{"compound": "Ta4Os2B3", "space_group": "Cmcm", "method": "DFT (PBE)", "atomic volume [Å³ per atom]": 12.8}
{"compound": "Tl3RbBr2Cl2", "space_group": "R-3m", "method": "r2SCAN+rVV10", "atomic volume [Å³ per atom]": 29.8}
{"compound": "CsBiS2 (cesium bismuth sulfide)", "space_group": "R-3m", "method": "DFT (PBE)", "atomic volume [Å³ per atom]": 31.3}
{"compound": "CsKSrI4", "space_group": "Imma", "method": "r2SCAN meta-GGA", "atomic volume [Å³ per atom]": 55.9}